Calculations on a free-standing 0.47 nm diameter [110] nanowire of TiAl (P4/mmm) (indices of the four-atom cell, 3 atoms per repeat, as Al2Ti) with r2SCAN meta-GGA (remark: the relaxation wasn't fully converged; magnetic here, unlike the bulk, perhaps spuriously; another spin state competes) yield a N(E_F) of 0.948 states/(eV atom).

With r2SCAN-D4/SMD//B3LYP-D4 with no outer waters, we obtain for the reaction [Ti(OH)4(H2O)2] + C3H7NO3 ⇌ [Ti(C3H6NO3)(OH)3(H2O)] + 2 H2O in aqueous solution (ligand, in any protonation state: L-serinate) (remark: not checked against measurements, and ωB97M-V/SMD's mean absolute error on binding constants is 8.1 log units) a log K value for the reaction at 25 °C of 7.5.

With ωB97M-V//r2SCAN+rVV10, we obtain for SiMe3Cl adsorbed on β-Si3N4(0001) with 6.0 F and 6.0 NH per nm² (0.67 intact molecules per nm²) (remark: not checked against measurements) an E_ads (negative for stable adsorption) of -0.49 eV.

Calculations on an isolated neutral Cl–Ti atom pair (lowest state found, E(AB) − E(A) − E(B)) with scalar-relativistic r2SCAN (remark: not checked against measurements; r2SCAN's free Ti atom has a configuration that isn't the lowest in CCSD(T)) yield an E_int at R = 0.8 Å of 190.6 eV, an E_int at R = 0.9 Å of 115.8 eV, an E_int at R = 1 Å of 73.25 eV, an E_int at R = 1.1 Å of 48.64 eV, an E_int at R = 1.2 Å of 31.77 eV and an E_int at R = 1.3 Å of 19.72 eV.

Calculations on the etch step NF3(g) → F (on 2 Mo) + NF2 (near the surface, with no covalent bond to it) (NF3 breaking its N-F bond) on monolayer MoS2, with one top S in 16 missing (periodic slab with a lateral area of 1.40 nm²) with HSE06-D3(BJ)//r2SCAN+rVV10 (remark: its k-points omit Γ, so the gap may be too wide; the path was followed in a higher electronic state) yield a computed bandgap of the thin slab with surface states in the adsorbed-product configuration of 1.49 eV.

With ωB97M-V//r2SCAN+rVV10, we obtain for the reaction O-SiMe2(NMe2)* + OH → O-SiMe2(NMeCH2)* + H2O (hydrogen abstraction by a radical; following O-H* + SiMe2(NMe2)2 → O-SiMe2(NMe2)* + HNMe2; the grafted Si is bonded to one O of the surface) on SiO2(101) surface (α-cristobalite) bearing 4.9 OH/nm² as single silanols (1.63 nm² slab cell) (remark: not checked against measurements) a net reaction energy including product desorption, from separated reactants to separated products of -1.03 eV, a reaction energy from separated reactants to adsorbed products, before desorption of -1.26 eV and an energy needed to release the adsorbed product into the gas phase of 0.23 eV.

Calculations on the oxygen vacancy (V_O) close to the interface of arsenic-terminated In0.5Ga0.5As(001) with Al2O3 (1.8 Å into the amorphous Al2O3 from interface 1, the upper As-terminated (001) face of In0.5Ga0.5As against Al2O3, total charge +1, reaction: H in the O vacancy → the vacancy + H on a nearby anion) with HISS + transition-state theory with a kT/h prefactor (remark: one path at one site in one model; an end point may not be fully relaxed; may include a change elsewhere in the stack; more than one step, with one saddle converged; not checked against measurements) yield a log₁₀ of the forward reaction rate (s⁻¹) including zero-point energy at 125 °C of -4.5 and a log₁₀ of the forward reaction rate (s⁻¹) including zero-point energy at 400 °C of 2.9.

Calculations on P substituting for N (P_N) in wurtzite AlN (charge +3, spin 1/2, about C1 symmetry, nucleus: Al with 4 N at 1.87 to 1.91 Å, 4.98 Å from the atom with the most spin) with r2SCAN on HSE06 geometries (remark: a lower, rearranged state exists; the sign means little, as η is near 1) yield a ²⁷Al quadrupolar coupling constant of 3.32 MHz.

With HSE06 on r2SCAN geometries, we obtain for interstitial Al (Al_i) diffusion in tetragonal Ti2N (P4_2/mnm) (remark: not checked against measurements; a hybrid on so coarse a k-mesh is unreliable in a metal) an energy barrier for migration parallel to [001] of 0.08 eV.

With PBE0-D3(BJ)//ωB97X-D3(BJ), we obtain for the electron-induced dipolar dissociation of gaseous AlH2Cl into H⁻ and AlHCl⁺ (remark: not checked against measurements) a 0 K thermochemical threshold energy of 10.30 eV.

With HISS, we obtain for O-vacancy defect near the interface of an amorphous HfO2 film on amorphous InGa3Zn2O8 (depth in a-InGa3Zn2O8 = 2.5 Å, relative to interface 1) (remark: one site in one model; a metastable level in HSE06; the glass itself may hold the carrier; the same calculation in HSE06 missed its lab check) a thermodynamic transition level ε(+1/0) relative to the valence band maximum of amorphous InGa3Zn2O8 of 2.89 eV.

With scalar-relativistic LDA, we obtain for an isolated neutral B–Fe atom pair (vs. E_cm, classical scattering on the repulsive part of V(r), lowest state found) (remark: not checked against measurements) a diffusion cross section at 100 eV of 1.68 Å², a diffusion cross section at 300 eV of 0.969 Å², a diffusion cross section at 1000 eV of 0.428 Å² and a diffusion cross section at 3000 eV of 0.173 Å².

Calculations on thermal ALD of Mo on Mo(110) from MoO2Cl2, then O2, then NH3 (doses: 10 Pa for 2 s then 100 Pa for 10 s then 100 Pa for 10 s, with 5 s purges) with a mean-field microkinetic model on rev-vdW-DF2 (worse than guessing on published processes) (remark: this model missed its lab check; saturation is unsure, as dense layers rebuild the surface; no growth of Mo, with solid MoO2 favoured; that may be false, as this functional puts deposition too far uphill) yield a net per-cycle Mo growth at 100 °C of 0.00 atoms/nm², a net per-cycle Mo growth at 200 °C of 0.00 atoms/nm², a net per-cycle Mo growth at 300 °C of 0.00 atoms/nm² and a net per-cycle Mo growth at 400 °C of 0.00 atoms/nm².

Calculations on the reaction MoCl5 → MoCl4* + Cl* at a full inhibitor layer of bis(dimethylamino)dimethylsilane (bound by SiMe2(NMe2)2 + 2 H* → SiC4H13N* + C2H7N; 2.0 per nm²), less one molecule per cell, on amorphous WO3 with 4.1 OH per nm² (a model of tungsten's native oxide) (1.46 nm² cell) with HSE06-D3(BJ)//r2SCAN+rVV10 (remark: not checked against measurements; one patch of a glass that a learned potential made) yield a reaction energy to the adsorbed products, relative to the separated reactants of -1.46 eV.

Calculations on interstitial P in NiSi2 (Fm-3m) with GGA-PBEsol (remark: not checked against measurements; the real crystal may never be dilute in its defects; may not be converged with the cell's size) yield a formation energy relative to the most stable P site in the extreme Ni-rich limit, where a native defect has zero formation energy of 3.28 eV, a formation energy relative to the most stable P site in the extreme Si-rich limit, where a native defect has zero formation energy of 2.73 eV and a defect formation energy relative to the lowest-energy P site, with chemical potentials halfway between their extremes of 2.93 eV.

With HSE06 hybrid DFT, we obtain for interstitial H in amorphous In-Ga-Zn oxide (In:Ga:Zn = 3:1:1) (mean over 3 sites with 1 In + 1 Ga around the site) (remark: a learned potential made the glass; not checked against measurements; in r2SCAN it would probably ionise first at some sites) an E_a,min of a single metal-to-metal H hop, q = -1 of 0.90 eV.

With HSE06 on r2SCAN geometries, we obtain for an O atom (neighbours Ga at 1.86 Å (which has 4 O), Ga at 1.86 Å (3 O), Zn at 2.00 Å (4 O); 2.9 Å from the defect) at an O vacancy (charge +1; the missing O was bonded to 2 Ga and 1 Zn; nearest metals Ga at 1.7 Å, Ga at 1.9 Å, Zn at 2.6 Å, Zn at 2.8 Å and Ga at 3.3 Å) in amorphous Ga-Zn oxide (Ga:Zn = 1:1) (remark: not checked against measurements; a learned potential made the glass; it may ionize in a larger cell; this form is never the stable one in HSE06) a ¹⁷O Fermi contact term of -82.0 MHz, a ¹⁷O hyperfine principal value (smallest in magnitude) of -67.0 MHz, a ¹⁷O HFC tensor principal value of intermediate magnitude of -68.0 MHz and a largest-magnitude principal component of the oxygen-17 hyperfine interaction of -112 MHz.

Calculations on SiCl(CH3)3* → Si(CH3)3* + Cl* on Ir(111) with optB88-vdW//rev-vdW-DF2 (remark: not checked against measurements) yield a reaction energy E_rxn, non-interacting separate adsorbates of -0.61 eV.

Calculations on an O atom (bonded to 2 In and 2 Zn at 2.01 to 2.19 Å) in non-crystalline In-Zn oxide of metal composition In:Zn = 2:1 (quenched, defect-free, sample ID 1) with r2SCAN meta-GGA (remark: such values missed their lab check; a learned potential made the glass) yield a ¹⁷O NMR quadrupolar coupling parameter C_Q of 4.16 MHz and an EFG asymmetry parameter η of 0.75.

With r2SCAN on HSE06 geometries, we obtain for an Al-vacancy complex (Al_Si–V_Si) in diamond cubic Si (charge -1, spin 1, about D3d symmetry, nucleus: Si with 4 Si at 2.35 to 2.36 Å, 3.96 Å from the atom with the most spin, mean of 12 alike) (remark: the ground state is unsure; the isotropic part lacks core polarization) an isotropic part of the ²⁹Si hyperfine tensor of -5.17 MHz and an anisotropic ²⁹Si hyperfine constant b (A∥ = a + 2b) of -1.46 MHz.

With HSE06 ΔSCF on r2SCAN geometries, we obtain for a Ga atom (neighbours O at 1.83, 1.87 and 1.95 Å; H at 1.53 Å; nearest metal Zn at 2.78 Å; 1.53 Å from the defect) at an O vacancy holding one H (charge -1; as H on metal; the missing O was bonded to 1 Ga and 2 Zn; nearest metals Zn at 1.6 Å, Ga at 1.6 Å, Zn at 2.2 Å, Zn at 2.6 Å and In at 3.3 Å) in In-Ga-Zn oxide (amorphous, 2:1:1 metal atomic ratio) (remark: not checked against measurements; a learned potential made the glass; the structure isn't a minimum in HSE06; it may ionize in a larger cell; metals trap two of the electrons, and in HSE06 such forms are almost never as stable as charge +1; without the cell's charged background, about 0.2 eV higher per unit of positive charge) a Ga 2p binding energy relative to the average for gallium in the defect-free film of 0.21 eV.

With LAK on r2SCAN geometries, we obtain for the 36 Ga atoms in In-Ga-Zn oxide (amorphous, 1:3:2 metal atomic ratio) (quenched, defect-free, sample ID 1) (remark: such values missed their lab check; a learned potential made the glass) an avg. ⁷¹Ga QCC magnitude (C_Q, all sites) of 16.8 MHz, a mean gallium-71 quadrupolar coupling magnitude C_Q for the 28 atoms with 4 oxygen nearest neighbours of 17.2 MHz and a mean gallium-71 quadrupolar coupling magnitude C_Q for the 7 atoms with 5 oxygen nearest neighbours of 15.0 MHz.

Calculations on an In atom (bonded to 6 O; to 5 O without the defect; 2.73 Å from the defect) at an O vacancy holding two H (charge 0; as one H on metal and a hydroxyl; the missing O was bonded to 3 In; nearest metals In at 2.0 Å, In at 2.1 Å, In at 2.3 Å, Zn at 3.0 Å and Zn at 3.2 Å) in glassy InGaZnO4 with r2SCAN meta-GGA (remark: such values missed their lab check, which had only other elements; a learned potential made the glass; it may ionize in a larger cell; includes a lasting rearrangement of the glass) yield a ¹¹⁵In nuclear quadrupole coupling constant (C_Q) of 306 MHz and an EFG asymmetry parameter η of 0.49.

Calculations on Si-O bond cleavage in Si(OH)3-OH by HF in aqueous solution (associative pathway, 2 additional explicit waters, etchant concentration 1 mol/L) with r2SCAN-D4/SMD//B3LYP-D4 (remark: this method missed its lab check) yield a Δ‡G at 25 °C (greatest increase from the reactants or any preceding local minimum) of 56.1 kJ/mol and a log10 of the pseudo-first-order Eyring rate constant per bond in s⁻¹ at 25 °C and 1 mol/L etchant of 3.0.